DFT results

crystal  symmetry  method  computed band gap [eV]
Ac₂CoMnO₆  Fm3̄m  hybrid DFT (HSE06)  2.05
LaPdAlSi₂  I4̄m2  DFT (r2SCAN)  0.00